Computed values

LAK with a full core hole on r2SCAN geometries run on amorphous Ga-Zn-O with Ga:Zn = 5:1, O atom (neighbours Ga at 1.82 Å (which has 4 O), Ga at 1.87 Å (4 O), Ga at 2.06 Å (5 O)), pristine structure from quench run 3, 1 eV line broadening, absolute energy scale set by the measured peak of ZnO (remark: not checked against measurements; a learned potential made the glass) finished: peak cross-section of the O K-edge absorption (1st of 2 peaks) = 1.12 Mb, peak cross-section of the O K-edge absorption (2nd of 2 peaks) = 1.03 Mb
RPBE//rev-vdW-DF2 run on SiH3Cl* → SiH3* + Cl* on Ni/Si-terminated NiSi(111) with 6.9 Cl/nm² preadsorbed, lateral cell area: 1.16 nm² (remark: not checked against measurements; the layer rearranges into a higher form than its reference, and a lower one may exist) finished: reaction energy (each species adsorbed separately) = 0.59 eV
DFT-HSE06 run on bixbyite In2O3 [Ia-3], interstitial N, charge +2, spin 1/2, about C1 symmetry, nucleus: O with 1 N at 1.34 Å and 2 In at 2.27 to 2.32 Å, 1.34 Å from the atom with the most spin finished: isotropic ¹⁷O hyperfine coupling a = -17.7 MHz, axial ¹⁷O hyperfine coupling b (A∥ = a + 2b) = -28.2 MHz, quadrupole coupling eQVzz/h of ¹⁷O = -11.4 MHz, field-gradient asymmetry η = 0.22, net spin on the atom (in its Voronoi cell) = 0.154 electrons, net s spin on the atom (in its PAW sphere) = 0.003 electrons
DFT-HSE06 run on interstitial O near the interface of amorphous HfO2 on amorphous InGa3Zn2O8, 0.1 Å into the amorphous HfO2 from interface 2, bonded to 1 In + 2 O at charge +2, bonded to 2 Ga + 1 In + 1 Zn at charge -2 (remark: one site in one model; one charge is only metastable; the glass itself may hold the carrier; the defect moves or rebonds away from this site; this method missed its lab check) finished: transition level above valence band of amorphous InGa3Zn2O8 (0/-1) = 2.88 eV, transition level below conduction band of amorphous InGa3Zn2O8 (0/-1) = -0.02 eV, transition level above valence band of amorphous HfO2 (0/-1) = 2.74 eV, transition level below conduction band of amorphous HfO2 (0/-1) = 2.81 eV